Calculated properties

According to r²SCAN, a dilute Ni solute in Co6GeSi in P4/mmm has a lattice volume change per dissolved nickel atom of 1.2 Å^3.